Calculated properties

We ran r2SCAN on ordered Mg0.4Zn0.6Se0.2S0.8 (space group I-4m2, No. 119) and found that its density is 3.51 g/cm³, its energy above competing phases is 40 meV/atom and its cohesive energy is 3.40 eV/atom.
When Zr3C2H (space group P-3m1, No. 164) is calculated with r2SCAN, the density is 6.37 g/cm³, the energy above competing phases is 79 meV/atom, the cohesive energy is 6.62 eV/atom and the states at Fermi level is 0.38 per eV per atom.
When Fe2Si7U3 (space group Cmmm, No. 65) is calculated with r2SCAN, the density is 8.60 g/cm³, the energy above competing phases is -3 meV/atom, the cohesive energy is 5.30 eV/atom and the states at Fermi level is 0.40 per eV per atom. As measured, it has a density of 8.6 g/cm³ (X-ray density, X-ray diffraction).
When C2MoTi (space group R-3m, No. 166) is calculated with PBEsol, the density is 7.00 g/cm³, the energy above competing phases is 103 meV/atom and the states at Fermi level is 0.32 per eV per atom.
We ran r2SCAN on N2SnTh2 (space group I4/mmm, No. 139) and found that its density is 8.62 g/cm³, its energy above competing phases is 7 meV/atom, its cohesive energy is 6.49 eV/atom and its states at Fermi level is 0.50 per eV per atom.
When AsPdSn (space group P2_1/c, No. 14) is calculated with r2SCAN+rVV10, the density is 8.22 g/cm³, the energy above competing phases is 13 meV/atom, the cohesive energy is 4.02 eV/atom and the states at Fermi level is 0.16 per eV per atom.
We ran r2SCAN+rVV10 on 1:2 ordered perovskite Ba3MgNb2O9 and found that its density is 6.25 g/cm³, its energy above competing phases is -67 meV/atom and its cohesive energy is 6.47 eV/atom. Experiment gives it a density of 6.236 g/cm³ (1:2 ordered hexagonal perovskite, theoretical density from lattice parameters).
We ran r2SCAN+rVV10 on Ge3Se2Te (space group P-3m1, No. 164) and found that its density is 5.52 g/cm³, its energy above competing phases is 20 meV/atom, its cohesive energy is 3.51 eV/atom and its states at Fermi level is 0.08 per eV per atom.
When MgSe3Zn2 (space group Cc, No. 9) is calculated with r2SCAN+rVV10, the density is 4.59 g/cm³, the energy above competing phases is 18 meV/atom and the cohesive energy is 3.23 eV/atom.
We ran r2SCAN on Ca2VWO6 (space group P21/c) and found that its density is 5.92 g/cm³, its energy above competing phases is -12 meV/atom and its cohesive energy is 6.29 eV/atom.
We ran r2SCAN on BiScSe (space group Pnma, No. 62) and found that its density is 5.91 g/cm³, its energy above competing phases is 160 meV/atom and its cohesive energy is 4.07 eV/atom.
When Co23Zr6 (space group Fm-3m, No. 225) is calculated with r2SCAN, the density is 8.35 g/cm³, the energy above competing phases is -40 meV/atom, the cohesive energy is 5.12 eV/atom and the states at Fermi level is 0.68 per eV per atom.